Computed values

According to HSE03+SOC, AgCuZnSiTe4 in I-4 has a cell volume per atom of 28.6 Å3/atom.
According to PET-MAD-S 1.6+D3(BJ) (machine-learned potential), HfSn2O6 in P-31m, no. 162 (-1.2% axial strain in the [0001] direction) (remark: without LO-TO splitting) has a top zone-centre optical mode of 743 cm-1.